DFT results

film of BaZrO$_{3}$(100) on hexagonal CdS(10-10)
functional: r²SCAN+rVV10
separation work: 0.752 J/m²
minimum distance across the interface d$_{min}$: 2.24 Å
interface dipole: -1.17 eV

Fd-3m Co3O4(100) on Pm-3m BaSnO3(100)
functional: r²SCAN+rVV10
separation work: 2.35 J/m²
minimum distance across the interface d$_{min}$: 1.77 Å
interface dipole: -0.253 eV